Task: estimate the PET-OMAD-S+D3(BJ) (machine-learned potential) result for cristobalite-type BAsO4.
Answer: lowest q = 0 optical phonon frequency ν_opt (minus sign if imaginary) 212.8 cm-1

Q: What does MACE-MPA-0+D3(BJ) (machine-learned potential) give for an atomically thin sheet of GaSe (-1.2% biaxial strain in its plane)?
A: The lowest q = 0 optical phonon frequency ν_opt (minus sign if imaginary) is 58.48 cm-1.

Task: estimate the MEAM (force field) result for hcp Co (+2.4% biaxial strain in the (0001) plane).
Answer: lowest q = 0 optical phonon frequency ν_opt (minus sign if imaginary) 162.3 cm-1

Q: What does DFT (PBE) give for IrTe2 [Pnnm]?
A: The lowest q = 0 optical phonon frequency ν_opt (minus sign if imaginary) is 74.11 cm-1.

Q: What does MACE-MPA-0 (machine-learned potential) give for Th2InH4 [I4/mcm]?
A: The lowest q = 0 optical phonon frequency ν_opt (minus sign if imaginary) is 41.12 cm-1.

Q: What does SevenNet-l3i5 (machine-learned potential) give for Sr2ZrNbO6 [P4/mmm]?
A: The lowest q = 0 optical phonon frequency ν_opt (minus sign if imaginary) is -128.7 cm-1.

Q: What does RPBE give for cubic PbTiO3?
A: The lowest q = 0 optical phonon frequency ν_opt (minus sign if imaginary) is -216.4 cm-1.

Q: What does EAM (force field) give for D022 TiAl3 [I4/mmm] (-0.8% uniaxial strain along [110]) (remark: doubtful: it relaxed to a cell whose proportions differ from the given one's by over 8%)?
A: The lowest q = 0 optical phonon frequency ν_opt (minus sign if imaginary) is 158.9 cm-1.

Task: estimate the PET-MAD-S 1.6+D3(BJ) (machine-learned potential) result for BiPSeTe2 [R3m].
Answer: lowest q = 0 optical phonon frequency ν_opt (minus sign if imaginary) -28.93 cm-1

Q: What does PET-OMat-S (machine-learned potential) give for ScTaC2 [P63/mmc]?
A: The lowest q = 0 optical phonon frequency ν_opt (minus sign if imaginary) is 92.74 cm-1.

Q: What does MACE-MPA-0 (machine-learned potential) give for Ge2HfTiO6 [Amm2]?
A: The lowest q = 0 optical phonon frequency ν_opt (minus sign if imaginary) is -215.1 cm-1.

Q: What does EAM (force field) give for hcp Mg [P63/mmc] (+1.5% uniaxial strain along [11-20])?
A: The lowest q = 0 optical phonon frequency ν_opt (minus sign if imaginary) is 128.5 cm-1.

Q: What does PET-OMat-S (machine-learned potential) give for Hf3ZrNb2N6 [P3m1]?
A: The lowest q = 0 optical phonon frequency ν_opt (minus sign if imaginary) is 68.91 cm-1.

Task: estimate the DFT (PBEsol) result for NbP [I41md] (-1.5% biaxial strain in the (110) plane).
Answer: lowest q = 0 optical phonon frequency ν_opt (minus sign if imaginary) 188.0 cm-1

Q: What does MACE-MPA-0 (machine-learned potential) give for RuNiGeSi [Pm]?
A: The lowest q = 0 optical phonon frequency ν_opt (minus sign if imaginary) is 101.1 cm-1.

Q: What does DFT (PBE) give for Cs2BrI [P4/mmm] (-0.5% biaxial strain in the (001) plane)?
A: The lowest q = 0 optical phonon frequency ν_opt (minus sign if imaginary) is 30.59 cm-1 and the mean electronic dielectric constant ε∞ is 3.103.